Computed values

At the G0W0 from r²SCAN (with r²SCAN's spin-orbit coupling added) level, orthorhombic antiperovskite Ca$_3$AsN shows a calculated min. direct gap (G0W0, incl. SOC) of 2.07 eV and a calculated G0W0+SOC direct–fundamental gap difference of 0.00 eV. According to G0W0 from r²SCAN (with r²SCAN's spin-orbit coupling added), Ba$_2$HgTeO$_6$ (C2/m) has a calculated min. direct gap (G0W0, incl. SOC) of 2.84 eV and a calculated G0W0+SOC direct–fundamental gap difference of 0.41 eV. According to G0W0 from r²SCAN (with r²SCAN's spin-orbit coupling added), NaYO2 (C2/c) has a calculated min. direct gap (G0W0, incl. SOC) of 6.82 eV and a calculated G0W0+SOC direct–fundamental gap difference of 0.00 eV. At the G0W0 from r²SCAN (with r²SCAN's spin-orbit coupling added) level, GaAlSb$_2$ (R3m) shows a calculated min. direct gap (G0W0, incl. SOC) of 0.98 eV and a calculated G0W0+SOC direct–fundamental gap difference of 0.00 eV. At the G0W0 from r²SCAN (with r²SCAN's spin-orbit coupling added) level, hexagonal YGaO$_3$ (P6$_3$cm) shows a calculated min. direct gap (G0W0, incl. SOC) of 5.36 eV and a calculated G0W0+SOC direct–fundamental gap difference of 0.00 eV. According to G0W0 from r²SCAN (with r²SCAN's spin-orbit coupling added), Sb$_2$TeSe$_2$ (R3m) has a calculated min. direct gap (G0W0, incl. SOC) of 0.28 eV and a calculated G0W0+SOC direct–fundamental gap difference of 0.00 eV. At the G0W0 from r²SCAN level, LiSiBO$_4$ (I$\bar{4}$) shows a calculated min. direct gap (G0W0, incl. SOC) of 10.86 eV and a calculated G0W0+SOC direct–fundamental gap difference of 0.54 eV. According to G0W0 from r²SCAN (with r²SCAN's spin-orbit coupling added), Ag$_2$HgSnSe$_2$S$_2$ (C2) has a calculated min. direct gap (G0W0, incl. SOC) of 0.64 eV and a calculated G0W0+SOC direct–fundamental gap difference of 0.00 eV. According to G0W0 from r²SCAN (with r²SCAN's spin-orbit coupling added), Na$_2$CdSiO$_4$ (Pc) has a calculated min. direct gap (G0W0, incl. SOC) of 5.46 eV and a calculated G0W0+SOC direct–fundamental gap difference of 0.11 eV. According to G0W0 from r²SCAN (with r²SCAN's spin-orbit coupling added), InGeTe$_3$ (R$\bar{3}$) has a calculated min. direct gap (G0W0, incl. SOC) of 1.13 eV and a calculated G0W0+SOC direct–fundamental gap difference of 0.06 eV. At the G0W0 from r²SCAN (with r²SCAN's spin-orbit coupling added) level, Mg2ScSbO6 (R3) shows a calculated min. direct gap (G0W0, incl. SOC) of 6.60 eV and a calculated G0W0+SOC direct–fundamental gap difference of 0.08 eV. At the G0W0 from r²SCAN (with r²SCAN's spin-orbit coupling added) level, La2Zr2O7 (Cmc21) shows a calculated min. direct gap (G0W0, incl. SOC) of 6.09 eV and a calculated G0W0+SOC direct–fundamental gap difference of 0.00 eV.